formula; system; functional; remark; result
(0001)-oriented β-Si3N4 with surface concentrations of 6.0 × 10¹⁴ NH2/cm² and 6.0 × 10¹⁴ NH/cm²; "C atom (in a molecule with no bond to the surface; bonded to 3 H and N; one of 8 alike) of intact adsorbed Zr(NMe2)4, adsorbed at an areal density of 0.67/nm²"; HSE06 ΔSCF on r2SCAN+rVV10 geometries; its lab check passed, but had no case like this; C 1s binding energy (referenced to the vacuum level of the adsorbate-free surface, calibrated to one measured line) 289.92 eV
amorphous HfO2 with 6.7 F atoms/nm²; C atom (bonded to H and 3 F) of intact adsorbed CHF3, adsorbed at an areal density of 0.84/nm²; r2SCAN ΔSCF on r2SCAN+rVV10 geometries; "its lab check passed, but had no case like this; one small patch, and a learned potential made the glass; the surface is metastable, as it has a lower form; less sure, as electrons probably drifted into a level that the hole pulls down"; C 1s binding energy (referenced to the vacuum level of the adsorbate-free surface, calibrated to one measured line) 298.54 eV
hydroxylated α-Al2O3(0001) slab carrying 15.3 bridging OH groups per square nanometer of surface; "C atom (in a molecule with no bond to the surface; bonded to 3 C and Pt) of intact adsorbed Pt(MeCp)Me3, adsorbed at an areal density of 0.73/nm²"; r2SCAN ΔSCF on r2SCAN+rVV10 geometries; its lab check passed, but had no case like this; C 1s binding energy (referenced to the vacuum level of the adsorbate-free surface, calibrated to one measured line) 289.70 eV
bare Mo(110); "C atom (in C14H20HfO; bonded to H and 2 C, and to 2 Mo of the surface; one of 3 alike) of reacted Hf(MeCp)2Me(OMe) (rearranged), coverage 0.65 per nm²"; RPBE ΔSCF on r2SCAN+rVV10 geometries; "its lab check passed, but had no case like this; other products may be lower"; binding energy of the C 1s photoemission line (zero at the Fermi level, calibrated using one measured line) 284.16 eV